Computed values

Calculations on the reaction Al(CH3)3(g) → Al(CH3)2* + CH3* (dissociative adsorption) at the two atoms of one dimer (bare As and bare As) on clean InAs(001)-(2×4)β2 (upper dimer, 2.96 nm² supercell) with r²SCAN+rVV10 yield an interatomic distance of the newly created Al-As bond in the reaction product of 2.44 Å and an interatomic distance of the newly created C-As bond in the reaction product of 1.99 Å.
Calculations on the aqueous cleavage of the Ge-O bond of Ge(OH)F2-OSiH3 (a cluster model of SiGe's oxide) by water (3 further explicit waters, in pure water, a second alternative to the lowest path found, associative path) with ωB97M-V/C-PCM//B3LYP-D4 (remark: this method missed its lab check; rough, as a constrained structure stands in for a saddle) yield an activation free energy at 25 °C (largest rise from the reactants or any earlier minimum) of 25.4 kJ/mol.
Calculations on an O atom (neighbours Ga at 1.88 Å (which has 4 O), Zn at 2.00 Å (4 O), In at 2.14 Å (5 O), In at 2.38 Å (6 O)) in a-In–Ga–Zn–O with cation ratio In:Ga:Zn = 2:1:3 (quenched structure 7, no defects, broadening of 1 eV, energy axis shifted so the ZnO peak matches experiment) with LAK with a full core hole on r²SCAN geometries (remark: not checked against measurements; a learned potential made the glass) yield a height of the only peak in the O K-edge absorption cross-section of 1.14 Mb.
With r²SCAN+rVV10, we obtain for an unsupported (011) nanosheet comprising 8 cationic layers of orthorhombic Pca21-ZrO2 (c as the polar axis, (1 O²⁻ added at +P, 1 O²⁻ removed at −P) per 38 Å²) (remark: not checked against measurements; the bare film is only metastable; it may have no barrier to the lower form; only metastable) an ionization potential change ΔI compared with the bare slab (bulk valence band top to vacuum level, both faces averaged) of 0.32 eV.